Formula, Symmetry, Theory, Result, measured
Ca2CuF6, "Cmce, no. 64", hybrid DFT (HSE06), theoretical Eg (direct) 5.74 eV, -
TlCaIO6, "P-31c, no. 163", hybrid DFT (HSE06), theoretical Eg (direct) 3.34 eV; theoretical energy gap including spin-orbit interaction 3.30 eV; theoretical min. direct gap (incl. SOC) 3.32 eV, -
Mg6HfS8, "Fm-3m, no. 225", hybrid DFT (HSE06), theoretical Eg (direct) 3.40 eV; theoretical energy gap including spin-orbit interaction 3.30 eV; theoretical min. direct gap (incl. SOC) 3.30 eV, -
8H-silicon carbide, -, hybrid DFT (HSE06), theoretical Eg (direct) 3.85 eV; theoretical energy gap including spin-orbit interaction 2.65 eV, "band gap = 2.86 eV (8H, indirect, exciton gap); SiC (cubic, F-43m): smallest direct gap = 6.0 eV (300 K)"
CrTiIrO6, P42nm, r²SCAN+U, theoretical Eg (direct) 0.16 eV, -
K3Y2ScO6, C2/m, hybrid DFT (HSE06), theoretical Eg (direct) 5.64 eV; theoretical energy gap including spin-orbit interaction 5.48 eV, -
TlAg2AuF8, "P-1, no. 2", hybrid DFT (HSE06), theoretical Eg (direct) 2.35 eV; theoretical energy gap including spin-orbit interaction 2.30 eV; theoretical min. direct gap (incl. SOC) 2.30 eV, -
CaIrO3-type ferric oxide, -, hybrid DFT (HSE06), theoretical Eg (direct) 2.64 eV, "Fe2O3 (corundum, R-3c): smallest direct gap = 2.58 eV (photoelectrochemical spectral response)"
LaBiS3, "P21/m, no. 11", hybrid DFT (HSE06), theoretical Eg (direct) 1.95 eV; theoretical energy gap including spin-orbit interaction 1.32 eV; theoretical min. direct gap (incl. SOC) 1.32 eV, -
NaYAs2O7, "C2, no. 5", DFT (r2SCAN), theoretical Eg (direct) 4.67 eV, -
RbIF8, "P4/nmm, no. 129", hybrid DFT (HSE06), theoretical Eg (direct) 3.99 eV; theoretical energy gap including spin-orbit interaction 3.98 eV; theoretical min. direct gap (incl. SOC) 4.00 eV, -
RbPdRu2O8, "C2/m, no. 12", DFT (r2SCAN), theoretical Eg (direct) 0.22 eV, -